DFT results

LaPdGa$_5$ [P4/mmm] | WC | enthalpy of formation: -0.6 eV atom⁻¹
InGaSTe [Pm], -2% biaxial strain in the (001) plane | DFT (PBEsol) (remark: without LO-TO splitting) | highest optical phonon frequency at Γ: 315 1/cm
Rh2GeSb [Pmc21] | r2SCAN meta-GGA | electron-phonon coupling constant λ: 0.227 | electronic mean free path at T = 300 K: 12.71 nm
AgSc$_2$AsSe$_2$ [I-4m2] | vdW-DF3-opt2 | calculated band-gap energy: 1.0 eV